Computed values

| crystal | symmetry | case | theory | distance between the Ta-O neighbours that the load stretches most (at 0% compressive strain) [Å] | distance between the Ta-O neighbours that the load stretches most (at 0.8% compressive strain) [Å] | distance between the Ta-O neighbours that the load stretches most (at 2% compressive strain) [Å] | distance between the Ta-O neighbours that the load stretches most (at 4% compressive strain) [Å] | distance between the Ta-O neighbours that the load stretches most (at 6% compressive strain) [Å] | distance between the Ta-O neighbours that the load stretches most (at 8% compressive strain) [Å] |
|---|---|---|---|---|---|---|---|---|---|
| rhombohedral TaLiO$_3$ | R3c | LiNbO3-type structure, in compression along [0001], other stresses relaxed | DFT-r2SCAN | 2.068 | 2.062 | 2.055 | 2.043 | 2.033 | 2.026 |